Within r²SCAN, LaMn2SiC in Cmcm is found to have a bulk modulus B of 94 GPa.